Computed values

monoclinic WO₃ (P2₁/c, No. 14), under +3.6% shear between [001] and [010]; r2SCAN+SOC; energy relative to the unstrained cell: 2.798 meV/atom; shear stress: 1.826 GPa
B2 MnPd, (001)-plane biaxial strain: -2.4%; HSE (remark: not the ground state; doubtful); energy relative to the unstrained cell: -10.56 meV/atom
orthorhombic Sc₄Se₃SCl₄ (Fmm2, No. 42), (001)-plane biaxial strain: +1%; r2SCAN+D3(BJ); energy relative to the unstrained cell: 2.013 meV/atom; mean in-plane stress, positive in tension: 1.306 GPa
hexagonal Al₅C₃N (P6₃mc, No. 186), uniaxial [112̄0] strain of +0.5%; r²SCAN; energy relative to the unstrained cell: 0.270 meV/atom; uniaxial stress, positive in tension: 1.526 GPa
rock-salt GaN (Fm3̄m, No. 225), uniaxial [001] strain of -1%; GGA-PBEsol; energy relative to the unstrained cell: 0.870 meV/atom; uniaxial stress, positive in tension: -2.645 GPa
scheelite-type CaWO₄, uniaxial [001] strain of -1%; MACE-MPA-0 (machine-learned potential); energy relative to the unstrained cell: 0.366 meV/atom; uniaxial stress, positive in tension: -0.853 GPa
orthorhombic B₂S₃ (Cmc2₁, No. 36), uniaxial [100] strain of -0.5%; LDA; energy relative to the unstrained cell: 0.213 meV/atom; uniaxial stress, positive in tension: -0.907 GPa
8H-ZnS, (112̄0)-plane biaxial strain: +1.6%; MACE-MPA-0 (machine-learned potential); energy relative to the unstrained cell: 4.002 meV/atom; mean in-plane stress, positive in tension: 1.978 GPa
orthorhombic LiGaSSe (I2₁2₁2₁, No. 24), (010)-plane biaxial strain: -3%; r²SCAN; energy relative to the unstrained cell: 8.780 meV/atom; mean in-plane stress, positive in tension: -2.257 GPa
monoclinic Ba₃MoO₆ (C2/m, No. 12), (010)-plane biaxial strain: +1%; GGA-PBEsol; energy relative to the unstrained cell: 1.631 meV/atom; mean in-plane stress, positive in tension: 1.559 GPa
tetragonal ordered Sc₀.₂₅Ga₀.₂₅Al₀.₅N (P4̄2m, No. 111), uniaxial [001] strain of -4.5%; r²SCAN; energy relative to the unstrained cell: 9.229 meV/atom; uniaxial stress, positive in tension: -5.015 GPa
La5Ag (P4/mmm), +2% biaxial strain in the (110) plane; PET-OMat-S (machine-learned potential); energy relative to the unstrained cell: 3.728 meV/atom; mean in-plane stress, positive in tension: 0.865 GPa
GeSi3 (P-4m2), +4.5% shear strain between [100] and [001]; Tersoff (force field); energy relative to the unstrained cell: 8.995 meV/atom; shear stress: 3.094 GPa
rock-salt ZrN (Fm-3m), +6.75% shear strain between [001] and [110]; HSE (remark: doubtful); energy relative to the unstrained cell: 20.91 meV/atom
tetragonal GaAl₂BN₄ (I4̄, No. 82), (001)-plane biaxial strain: -3%; PET-MAD-S 1.6 (machine-learned potential); energy relative to the unstrained cell: 20.52 meV/atom; mean in-plane stress, positive in tension: -12.30 GPa
t-HfO₂, (001)-plane biaxial strain: -2.4%; BEEF-vdW; energy relative to the unstrained cell: 24.36 meV/atom; mean in-plane stress, positive in tension: -14.37 GPa
FeSi-type PdAl, (001)-plane biaxial strain: -1%; PET-MAD-S 1.6 (machine-learned potential); energy relative to the unstrained cell: 2.389 meV/atom; mean in-plane stress, positive in tension: -2.687 GPa
Li3NbO4 (I4/mmm), -0.75% biaxial strain in the (110) plane; r²SCAN; energy relative to the unstrained cell: 0.791 meV/atom; mean in-plane stress, positive in tension: -1.901 GPa
CdZnSSe (Pmm2), -1.2% biaxial strain in the (001) plane; r²SCAN; energy relative to the unstrained cell: 1.707 meV/atom; mean in-plane stress, positive in tension: -0.818 GPa
cubic SnTe, +3% strain along [110], no Poisson relaxation; r²SCAN; energy relative to the unstrained cell: 7.135 meV/atom; uniaxial stress, positive in tension: 2.285 GPa
hexagonal MoN₂ (P6̄m2, No. 187), under biaxial strain of -3% in the (0001) plane, other dimensions fixed; B1WC; energy relative to the unstrained cell: 45.77 meV/atom; mean in-plane stress, positive in tension: -27.63 GPa
MgHgO2 (R-3m), +2.4% uniaxial strain along [0001]; vdW-DF-C09; energy relative to the unstrained cell: 8.684 meV/atom; uniaxial stress, positive in tension: 8.649 GPa
orthorhombic TiSi₃C₄ (Amm2, No. 38), under biaxial strain of +2% in the (001) plane, other dimensions fixed; r²SCAN; energy relative to the unstrained cell: 12.48 meV/atom; mean in-plane stress, positive in tension: 8.837 GPa
MgTe (R-3m), +1% uniaxial strain along [11-20]; r2SCAN+rVV10; energy relative to the unstrained cell: 0.369 meV/atom; uniaxial stress, positive in tension: 0.351 GPa
triclinic ordered Zn₀.₇₅Cd₀.₂₅S₀.₂₅Se₀.₅Te₀.₂₅ (P1, No. 1), +1.6% strain along [001], no Poisson relaxation; Stillinger-Weber (force field); energy relative to the unstrained cell: 2.262 meV/atom; uniaxial stress, positive in tension: 1.796 GPa
MgCdHg2Se4 (I-42m), +0.8% uniaxial strain along [100]; r²SCAN; energy relative to the unstrained cell: 0.138 meV/atom; uniaxial stress, positive in tension: 0.195 GPa
Sc2HfN (Immm), +1.2% biaxial strain in the (001) plane; PET-OMat-S (machine-learned potential); energy relative to the unstrained cell: 4.206 meV/atom; mean in-plane stress, positive in tension: 3.047 GPa
tetragonal AgAlSiSe₄ (I4̄, No. 82), +2% strain along [001], no Poisson relaxation; r²SCAN; energy relative to the unstrained cell: 1.624 meV/atom; uniaxial stress, positive in tension: 1.048 GPa
tetragonal Ag₂ZnSnTe₄ (I4̄, No. 82), (001)-plane biaxial strain: +1.5%; r2SCAN+SOC; energy relative to the unstrained cell: 1.872 meV/atom; mean in-plane stress, positive in tension: 0.611 GPa
trigonal Be₆S₅O (P31m, No. 157), (0001)-plane biaxial strain: +1.6%; r2SCAN+D3(BJ); energy relative to the unstrained cell: 5.425 meV/atom; mean in-plane stress, positive in tension: 4.131 GPa
tetragonal SnC (P4₂/mnm, No. 136), uniaxial [001] strain of +1%; r2SCAN+D3(BJ)-ATM; energy relative to the unstrained cell: 1.314 meV/atom; uniaxial stress, positive in tension: 2.510 GPa
rhombohedral GaBAs₂ (R3m, No. 160), (101̄0)-plane biaxial strain: +0.5%; mBEEF; energy relative to the unstrained cell: 0.766 meV/atom; mean in-plane stress, positive in tension: 1.228 GPa